Simulation summary

At the ωB97M-V/SMD//B3LYP-D4 with no outer waters level, [BOF(OH)2]²⁻(aq) (tetrahedral coordination, spin singlet) shows an E(HOMO) of -8.390 eV, a LUMO energy (may be a diffuse state) of 0.937 eV, an implicit-solvent free energy of solvation of -1059.9 kJ mol⁻¹ and a magnitude of the dipole moment with the center of mass as origin of 2.94 D.
At the ωB97M-V/SMD//B3LYP-D4 with no outer waters level, [Zr(C2O4)(OH)3(H2O)]⁻ in aqueous solution (distorted octahedral, singlet, ligand bound by 2 carboxyl O; ligand, in any protonation state: oxalate) shows an E(HOMO) of -9.884 eV, a LUMO energy (may be a diffuse state) of 0.720 eV, an implicit-solvent free energy of solvation of -334.9 kJ mol⁻¹ and a magnitude of the dipole moment with the center of mass as origin of 11.63 D.